Simulation summary

formula & case & theory & r$_{min}$(Co–Ir) measured from the solute [Å] & Bader charge of the Co solute [e] & Hirshfeld magnetic moment of the Co solute [μB] & Voronoi polyhedral volume of the Co solute atom [Å^3] \\
\hline
Co at the Σ9 (221)[1-10] symmetric tilt grain boundary in fcc Ir & most stable site, one solute atom per 0.89 nm² & DFT (r2SCAN) & 2.64 & 0.65 & 2.04 & 14.0 \\